Simulation summary

With hybrid DFT (HSE06), we obtain for ScVO3 [R-3] a computed band gap of 2.69 eV. Calculations on Y2CBr2 [R-3m] with hybrid DFT (HSE06) yield a computed band gap of 1.58 eV. Calculations on Ca2OsO6 [P4_2/mnm] with hybrid DFT (HSE06) yield a computed band gap of 2.02 eV. With r²SCAN+rVV10, we obtain for CaSnTeO6 [P-31c] a computed band gap of 3.48 eV. With hybrid DFT (HSE06), we obtain for Mn2Ge3O8 [P4_332] a computed band gap of 3.78 eV. With hybrid DFT (HSE06), we obtain for N-niobium(V) oxide [C2/m] a computed band gap of 3.03 eV. As measured, Nb2O5 (phase not stated) has a band gap of 3.4 eV (n-type). Calculations on yellow-phase rubidium tin iodide with DD-r²SCANH with spin-orbit coupling yield a computed band gap of 1.41 eV. With hybrid DFT (HSE06), we obtain for GaS [P-62c] a computed band gap of 2.65 eV. As measured, GaS (β) has a band gap of 2.5 eV (indirect). Calculations on tetracobalt nitride [Pm-3m] with DFT (r2SCAN) yield a computed band gap of 0.00 eV. With r²SCAN+rVV10, we obtain for La5Bi3 [P6_3/mcm] a computed band gap of 0.00 eV. Calculations on Rb7InBr4F4 [R3m] with DFT (r2SCAN) yield a computed band gap of 4.04 eV. With hybrid DFT (HSE06), we obtain for Mg2NbN3 [P2_1/c] a computed band gap of 2.22 eV. With DFT (r2SCAN), we obtain for Mg6HfO8 [Fm-3m] a computed band gap of 5.29 eV. With hybrid DFT (HSE06), we obtain for Cs2CuVTe4 [Fddd] a computed band gap of 1.11 eV. Calculations on SnPBr [P4_1] with r²SCAN+rVV10 yield a computed band gap of 0.96 eV. Calculations on SrBiO3 [R-3] with hybrid DFT (HSE06) yield a computed band gap of 1.32 eV.